Computed values

[BEEF-vdW] KLaSe2 (P6_3/mmc): K0 = 31 GPa
[rVV10] CdF6Tl (P-1) (remark: doubtful: it relaxed to a cell whose proportions differ from the given one's by over 8%): K0 = 24 GPa